First-principles data

Within r2SCAN with semicore states, a Zn atom (bonded to 4 O at 1.89 to 2.02 Å) in amorphous In-Ga-Zn oxide (In:Ga:Zn = 2:1:3) (defect-free, quenched sample 7) (remark: such values missed their lab check; a learned potential made the glass) is found to have a ⁶⁷Zn quadrupole coupling constant (C_Q) of 14.5 MHz.
A Zn atom (bonded to 4 O; 3.90 Å from the defect) (the lower in shift of 2 such) at an O vacancy holding one H (charge -1; as H on metal; the missing O was bonded to 2 In, 1 Ga and 1 Zn; nearest metals In at 1.8 Å, Zn at 1.9 Å, Ga at 2.3 Å, In at 2.6 Å and Zn at 3.0 Å) in amorphous InGaZnO4 was studied in r2SCAN meta-GGA (remark: not checked against measurements; a learned potential made the glass; it may ionize in a larger cell; metals trap two of the electrons, and in HSE06 such forms are almost never as stable as charge +1; without the cell's charged background, about 0.2 eV higher per unit of positive charge; with the core hole its sign may differ), where its initial-state ΔBE(Zn 1s) vs. the Zn mean in the defect-free film equals -0.27 eV and its initial-state ΔBE(Zn 1s) vs. the same atom without the defect equals -0.28 eV.
Within r2SCAN with half a core hole, an O atom (of a hydroxyl; neighbours Ga at 1.86 Å (which has 5 O), In at 2.11 Å (6 O); H at 1.015 Å; 1.01 Å from the defect) at interstitial H (charge +1; as a hydroxyl; nearest metals Ga at 2.3 Å, In at 2.7 Å, In at 2.7 Å, In at 2.9 Å and In at 2.9 Å) in amorphous indium gallium zinc oxide with an atomic ratio of In:Ga:Zn = 3:1:2 (spectrum broadened by 1 eV, photon energies calibrated using the experimental ZnO peak) (remark: not checked against measurements; a learned potential made the glass; includes a lasting rearrangement of the glass) is found to have an O K-edge XAS peak cross-section (1st of 2 peaks) of 1.50 Mb and an oxygen K-edge photoabsorption cross section at peak 2 of 2 of 0.72 Mb.
Within rev-vdW-DF2, adsorbed CCHCHCHC on CoAl(110) (mixed Al/Co termination, Al precoverage 13.2 nm⁻²) (cell cross-section 0.91 nm^2) (remark: this method missed its lab check on clean surfaces) is found to have a formation energy referenced to gas-phase CH4 and H2 of 5.93 eV and a change in adsorption energy relative to the clean surface (positive = weaker binding) of 1.23 eV.
Within r2SCAN-D4/SMD//B3LYP-D4, the aqueous oxidation of the Ge-Ge bond of GeH3-GeH3 (a cluster model of germanium) by H2O2 with F⁻ (one-step oxidation by 1 molar preassociated etchant with 3 added explicit waters) (remark: this method missed its lab check; ωB97M-V's barriers for Ge and SiGe are far above those from measured etch rates) is found to have an effective activation Gibbs energy at 25 °C (maximum rise above the lowest preceding minimum, reactants included) of 125.7 kJ mol⁻¹ and a decadic logarithm of the Eyring–Polanyi rate per bond in s⁻¹ at 25 °C with the pre-formed etchant complex at 1 mol dm⁻³ of -9.2.
Ga on Al's site next to a vacancy of O in θ-Al2O3 (space group C2/m) (charge +1, spin 1/2, on the Al site with 4 O at a mean 1.77 Å and the O site with 3 Al at a mean 1.83 Å, about Cs symmetry) was studied in PBEsol on HSE06 geometries (remark: this charge is never the stable one), where its summed spin population Σρ(Al) equals 0.17 electrons, its summed spin population Σρ(Ga) equals 0.44 electrons and its summed spin population Σρ(O) equals 0.38 electrons.
Within HSE06 on r2SCAN geometries, a Ga atom (bonded to 4 O; 3.66 Å from the defect) at an O vacancy holding two H (charge 0; as two H on metals; the missing O was bonded to 3 Ga; nearest metals Ga at 1.7 Å, Ga at 2.1 Å, Ga at 2.9 Å, Ga at 3.2 Å and Ga at 3.5 Å) in amorphous Ga2O3 (remark: such values missed their lab check; a learned potential made the glass) is found to have a quadrupole interaction constant C_Q of the ⁷¹Ga nucleus of -25.3 MHz.
The reaction La(acnac)* + Cl* + Hacnac(g) → La(acnac)2* + HCl(g) (acnac = 4-iminopent-2-en-2-olate) at a top La atom (originally bonded to 8 Cl) on (10-10) surface of LaCl3 (1.96 nm^2 surface supercell) was studied in RPBE//r2SCAN+rVV10 (remark: not checked against measurements), where its energy change on ligand uptake equals 0.79 eV.
Within DD-PBE0 on HSE06 geometries, the S_P–O_P center in zinc blende gallium monophosphide (charge +1, spin 1/2, about Cs symmetry, nucleus: P with 4 Ga at 2.36 to 2.37 Å, 9.81 Å from the atom with the most spin) (remark: this charge is never the stable one; the isotropic part lacks core polarization) is found to have an isotropic ³¹P hyperfine coupling constant of 7.57 MHz and a dipolar ³¹P hyperfine coupling T (A∥ = A_iso + 2T) of 1.36 MHz.
Fe_Ga in CuAu-type InGaAs2 (net magnetization 5 μB (q = 0), 4 μB (q = -1)) was studied in HISS (remark: a lower electronic state was found; a real capture probably passes through an excited state; from an extrapolated curve; such barriers missed their lab check, and real ones can be far lower), where its classical barrier for electron capture at charge state 0 (configuration-coordinate diagram) equals 1.59 eV.
Within PBEsol on r2SCAN geometries, vacancy-mediated niobium self-diffusion in niobium disilicide (space group P6_222) (native-atom diffusion, not impurity diffusion) (remark: not checked against measurements; an upper bound; activation energies built on it missed their lab check) is found to have a migration energy along [001] of 4.77 eV and an upper bound on the barrier to 3D long-range migration, Em of 4.98 eV.
An O atom (bonded to 1 In and 2 Ga; 2.21 Å from the defect) at interstitial H (charge +1; as a hydroxyl; nearest metals Ga at 2.3 Å, Ga at 2.4 Å, In at 2.8 Å, Ga at 3.0 Å and Ga at 3.0 Å) in a-InGaO (In:Ga = 1:2) was studied in LAK on r2SCAN geometries (remark: such values missed their lab check; a learned potential made the glass), where its ¹⁷O NMR quadrupolar coupling parameter C_Q equals 4.55 MHz.